the learned potential PET-OMATPES, at its own relaxed structure and not DFT's gives Ni3AlAs2 [P63/mmc] a volume in a learned potential, at its own relaxed structure of 13.86 Å³ per atom, a formation energy in a learned potential, at its own relaxed structures of -0.338 eV per atom and an energy above rivals in a learned potential, at its own relaxed structures of 92 meV per atom.

DFT-r2SCAN predicts that AgAl2CuS4 [#82] has an energy above competing phases of 15 meV/atom.

DFT-r2SCAN gives Hf4PtSi5 [#137] a net magnetic moment of 0.00 μB/atom.

DFT-r2SCAN gives O5PV [#59] a computed least direct gap of 1.91 eV.

r2SCAN+rVV10 predicts that Be3Bi2P4 [#1] has a density of 5.27 g/cm³, an energy above competing phases of 69 meV/atom, a cohesive energy of 3.66 eV/atom and a states at Fermi level of 0.06 per eV per atom.

DFT-r2SCAN predicts that ScGaHfO5 [Cmc21] has a density of 6.10 g/cm³, an energy above competing phases of 79 meV/atom and a cohesive energy of 6.63 eV/atom.

DFT-r2SCAN predicts that AlLa2N5W [#1] has a formation energy of -1.38 eV/atom.

r2SCAN+U gives CuFeLa2O6 [#148] a largest atomic moment of 3.75 μB, a magnetisation of 0.30 T and a lead of parallel spins over the best other order of 115 meV per magnetic atom.

DFT-r2SCAN gives UMnIrSn [F-43m] a density of 12.96 g/cm³, an energy above competing phases of 197 meV/atom, a cohesive energy of 5.07 eV/atom and a states at Fermi level of 0.32 per eV per atom.

DFT-HSE06 predicts that FeMoNaO5 [#15] has a computed band gap of 2.91 eV.

DFT-r2SCAN predicts that CoHMn3 [#123] has a largest atomic moment of 3.29 μB, a magnetisation of 1.15 T, a size of the spin polarisation at Fermi level of 17 % and a lead of parallel spins over the best other order of -128 meV per magnetic atom.

DFT-r2SCAN predicts that Be3Cs2F12Mg2 [#198] has an electronic permittivity by r2SCAN of 2.05.

DFT-r2SCAN predicts that Sc4Si [#87] has a formation energy of -0.25 eV/atom.

DFT-r2SCAN gives SrAu4S3 [P4/nmm] a volume of 25.1 Å³/atom.

DFT-r2SCAN gives the (2-1-13) surface of ScAl3O6 [R3] a surface energy of 1.87 J/m2.

DFT-r2SCAN predicts that Mg3P2Se2Sn [#26] has a computed band gap of 1.39 eV.